At the SevenNet-l3i5 (machine-learned potential) level, TiMoN2 in Pmm2 shows a heat of formation of -1.01 eV atom⁻¹.

According to LDA, ordered HgSe0.5Te0.5 in P3m1 has a heat of formation of -0.17 eV atom⁻¹.

According to MACE-MPA-0 (machine-learned potential), RbTaO3 in Amm2 has a heat of formation of -2.72 eV atom⁻¹.

According to PBE, Cu2Ag4GaSi in R-3m has a heat of formation of 0.11 eV atom⁻¹.